Simulation summary

r2SCAN+rVV10 with HSE06 band edges predicts that Cr replacing Sb in BiSb3Se6 in P2_1/m, No. 11 (2e site, x = 0.35, y = 0.25, z = 0.93, in the growth limit that most favours the defect) (remark: further charges may be stable) has an energy of defect formation with the Fermi level at the gap centre of 0.20 eV.

r²SCAN gives Gd2Mo2C3 (100) in C2/m, No. 12 (half a layer of C termination above Gd) a γ_surf of 2.16 J/m2.